## rhombohedral GdCuSTe (space group R-3m)
PBEsol results
cell volume per atom: 23.1 Å^3/atom

## Ag2CuSiTe4 (space group I-42m)
MACE-MPA-0 (machine-learned potential) results
bulk modulus B0: 40 GPa